According to HSE06, F4 Ni1 Sr1 (010) (Cmc21, orthorhombic) (7.2 Å film) (remark: not the ground state) has a largest on-site spin moment of 1.793 μ_B.

At the r2SCAN+rVV10 level, a neutral antimony monovacancy (site 2 of 2) in ordered AlP0.4Sb0.6 (Imm2, orthorhombic) (30-atom cell) shows a total magnetic moment per cell of 1 μ_B and a largest on-site spin moment of 0.088 μ_B.